Computed values

formula, space group, case, theory, result
RbNa2P, Pmmn, -, r2SCAN+rVV10, formation energy -0.41 eV/atom
ZrRh6Ge4, P-6m2, (21-31) surface plane, r2SCAN, surface energy 1.75 J/m2
La3ZnO, Cmcm, -, "Meep, on r2SCAN+rVV10", wire-grid extinction ratio at 193 nm 11.3 dB; wire-grid transmittance at 193 nm 23 %
half-Heusler ZrNiSn, F-43m, "(111) surface, no spin", r2SCAN+rVV10, surface energy 2.12 J/m2